formula  case  method  remark  core-level Co 2p3/2 binding energy (from the Fermi level, calibrated to one measured line) [eV]
bare Co(0001)  surface Co atom (bonded to 9 Co, and to Si of the adsorbate; level with the adsorbate-free surface's top heavy atom) beside the adsorbed product of the step SiCl4 → SiCl3* + Cl*, coverage 1.19 per nm²  RPBE ΔSCF on r2SCAN+rVV10 geometries  its lab check passed, but had no case like this; its calibration, in a metal, may not carry over; the product may have lower forms; about the mean of a spin-split line  778.34